Simulation summary

At the ωB97X-D3(BJ) level, gaseous BMe3(NHMe2)⁺ (doublet, cation of: (dimethylamine)trimethylboron) shows a largest C-B-N angle of 116 degrees.